We ran DD-r2SCAN on the C–Sc complex (CO–ScHf) in monoclinic HfO₂ (P2₁/c) (lowest-energy structure taken separately for each charge) (remark: the spin is unsure; the supercell may bias an open shell's anisotropy; not checked against measurements) and found that its dE_f/dε_∥ ((001) biaxial strain, tension positive, charge state +1, E_F = E_VBM) is 18 meV/% and its strain coefficient of the formation energy for uniaxial stress along [100], tension positive, charge state q = +1, E_F = VBM is -18 meV/%.